Calculated properties

compound, symmetry, theory, result
InNiSb, F-43m, r2SCAN meta-GGA, lattice constant a 6.223 Å; density 8.139 g/cm³; mean distance to the nearest neighbour 2.695 Å
B2 Ir3 Y1, P6/mmm, DFT (PBEsol), "resistivity times mean free path, ρλ (along c) 8.001 10⁻¹⁶ Ω m²"
Be1 S1 Se2 Zn2, Imm2, r2SCAN meta-GGA, mean electronic relative permittivity 5.850; long-wavelength refractive index (mean over directions) 2.419
Ba1 Ga2 O6 Pb1, R-3, HSE06 hybrid DFT, calculated band gap 3.78 eV
As3 C2 Cu1, Cmcm, TASK, calculated band gap 0.00 eV
Ag2 Cu1 Ru1, P4mm, PBEsol+SOC, density of states within about 0.2 eV of the Fermi level 0.962 states/eV per atom; mean Fermi velocity 3.337 10⁵ m/s
Ge1 La1 P1 Pd1, P4/nmm, r2SCAN meta-GGA, resistivity at 300 K 43.4 μΩ cm
CaCdSn, P63mc, MACE-MPA-0 (machine-learned potential), lowest optical phonon at the zone centre (negative if imaginary) 64.36 cm⁻¹